Calculated properties

beta-Ga2O3, vanadium-on-Ga substitution, charge +1, spin 1/2, on the Ga site with 6 O at a mean 2.00 Å, about Cs symmetry, nucleus: Ga with 6 O at 1.92 to 2.15 Å, 3.15 Å from the atom with the most spin, mean of 2 alike | DD-PBE0 on HSE06 geometries | e²qQ/h for ⁶⁹Ga 12.5 MHz | local spin population from Voronoi analysis 0.000 electrons
displacement of 2 H2O from [Zn(H2O)6]²⁺(aq) by C2H6O7P2²⁻(aq) to form [Zn(C2H6O7P2)(H2O)4](aq), ligand, in any protonation state: 1-hydroxyethane-1,1-diphosphonate | PBE0-D3(BJ)/SMD//B3LYP-D4 with no outer waters (remark: the same calculation in ωB97M-V/SMD missed its lab check; the method's mean absolute error on like measurements is 10.0 log units) | lg K for complex formation at 25 °C 15.2
HfO2 (hafnium oxide) (Pca21, #29), C-on-O substitution, on the O site with 4 Hf neighbours at a mean 2.18 Å, net spin 0 μB at charge +4 and 1 μB at charge +3, in a metastable form at charge +4 | HISS (remark: it has rearranged away from the named sites) | total mass-weighted distortion ΔQ (+4/+3) 3.62 amu^½ Å | largest atomic displacement between the +4 and +3 charge states 0.22 angstrom
excess Y atom in non-crystalline HfO2, charge +3, Fermi level at mid-gap, mean over cells' lowest sites | DFT (r2SCAN) (remark: not checked against measurements; a learned potential made the glass; the glass settled further in some cells) | solution energy referenced to bulk Y -5.02 eV | formation energy with μ_Y set to the energy of an isolated Y atom -9.13 eV
interstitial O near the SiO2/4H-SiC interfaces on both polar faces, 3.9 Å into the amorphous SiO2 from interface 2, the C face, (000-1), of 4H-SiC against SiO2, bonded to 2 Si at charge 0, bonded to 2 Si at charge -2 | DFT (r2SCAN) (remark: one site in one model; shallow levels aren't counted; includes a wider rearrangement of the stack; its rebonding leaves an atom further out short of a bond; the defect moves or rebonds away from this site; its depth differs with its charge) | stable charge state q at E_F = E_V (4H-SiC) -1 e | equilibrium charge state at E_F = E_C in 4H-SiC -2 e
amorphous indium gallium zinc oxide with an atomic ratio of In:Ga:Zn = 1:3:2, O atom (bonded to 2 Ga and 1 Zn; 3.36 Å from the defect) at an O vacancy holding one H (charge +1; as H on metal; the missing O was bonded to 2 Ga and 2 Zn; nearest metals Zn at 1.7 Å, Ga at 1.9 Å, Ga at 2.3 Å, Zn at 2.4 Å and Ga at 3.4 Å) | DFT (r2SCAN) (remark: such values missed their lab check; a learned potential made the glass) | C_Q(¹⁷O) 4.55 MHz | electric-field-gradient (EFG) asymmetry η 0.31
Ir(acac)(CO)2* = Ir(acac)(CO)* + CO* on Zn-covered Ir(111), 15.5 Zn per nm², 1.61 nm² cell, acac: acetylacetonate | harmonic transition-state theory on rev-vdW-DF2 (remark: this method missed its lab check on clean surfaces' barriers; may be too fast, as any rise to the separated fragments isn't counted) | log10(k_1/s⁻¹), forward step, T = 200 °C 1.4 | log10(k_1/s⁻¹), forward step, T = 300 °C 3.6 | log10(k_1/s⁻¹), forward step, T = 400 °C 5.1 | log10 of the reactive sticking probability at 300 °C -7.0
the aqueous oxidation of the Al-As bond of AlCl2(H2O)-AsH2 (a cluster model of AlAs) by Br2, 3 further explicit waters, etchant at 1 mol/L, multistep oxidation | PBE0-D3(BJ)/SMD//B3LYP-D4 (remark: this method missed its lab check; no saddle was found, so a constrained structure stands in for it; includes the metal's uptake of water; the metal may hold too few waters) | Gibbs energy of the first transition state relative to the separated reactants, As-Br forms and Br-Br breaks, 25 °C -12.5 kJ mol⁻¹
adatom of silicon on the Si-terminated (001) facet of the C11b phase of MoSi2, ideal cut, lowest-energy termination | RPBE (remark: the same calculation in r2SCAN missed its lab check on pure metals' adatoms; this ideal face wouldn't be stable in equilibrium) | barrier height for migration 0.73 eV
W(110) surface reaction step Zn(C2H5)2(s) + WO2Cl2(s) → Zn(C2H5)2Cl(s) + WO2Cl(s), with (s) denoting an adsorbed surface species | harmonic transition-state theory on r²SCAN+rVV10//rev-vdW-DF2 (remark: the same calculation in rev-vdW-DF2 missed its lab check on barriers; a bond is so stretched that an adsorbate may be little more than its pieces; the path's real top is probably higher; only an estimate, as no saddle converged) | log10 of the reverse reaction rate per site in s⁻¹ at unit coverages and 300 °C 7.0
bare Ti(0001) surface, O atom (bonded to 3 Ti of the surface) of reacted acetylacetone (enol) (split into C5H7O (on Ti), O (on Ti) and H (on Ti)), coverage 0.84 per nm² | RPBE ΔSCF on r²SCAN+rVV10 geometries (remark: its lab check passed, but had no case like this; other products may be lower) | O 1s core-level binding energy relative to E_F (calibrated against one experimental peak) 530.21 eV
the reaction Hf(HBr)(NH)Br* → Hf(NH)Br* + HBr* on Hf/N-terminated HfN(100) | harmonic transition-state theory on RPBE//rev-vdW-DF2 (remark: freeing the products takes more than this barrier; a reactant or product has no intact minimum; further bonds break past the saddle) | log10(k_1/s⁻¹), forward step, T = 200 °C 11.7 | log10(k_1/s⁻¹), forward step, T = 300 °C 11.8 | log10(k_1/s⁻¹), forward step, T = 400 °C 11.9
I-adsorbed Si(111) (θ = 7.8 I/nm², clean starting surface: 2×2 with adatoms and rest atoms), 1.53 nm² cell | r²SCAN+rVV10 (remark: a rebuilt layer, which a real surface needn't reach) | avg. Bader partial charge, added I on 1 Si -0.51 e | average I-Si distance for added I with 1 bonded Si neighbors 2.467 angstrom
bare β-Mo2N(001), recoil ejection of Mo from the surface, kick along the outward normal to the Mo atom, which has 2 Mo-N bonds to the surface and lies 0.43 Å below the highest atom, 1.44 nm² cell at 0 K, one trajectory after a recoil of 7.835 eV | r²SCAN molecular dynamics | normal translational energy E_n of Mo at time 14.6 fs 6.67 eV | normal translational energy E_n of Mo at time 27.37 fs 5.43 eV | normal translational energy E_n of Mo at time 44.12 fs 3.84 eV | normal translational energy E_n of Mo at time 63.76 fs 2.44 eV | normal translational energy E_n of Mo at time 89.03 fs 1.54 eV | normal translational energy E_n of Mo at time 122.71 fs 0.99 eV
gaseous AsMe2(SiMe3), name: dimethyl(trimethylsilyl)arsine | ωB97M-V without VV10//ωB97X-D3(BJ) | total dipole moment 1.17 D
step ZrI4* + H* -> ZrI3* + HI* over Al-terminated D0₂₃ ZrAl3(110) | RPBE//rev-vdW-DF2 (remark: this method puts whole depositions too far uphill) | energy change of the surface reaction, each species adsorbed on its own 1.67 eV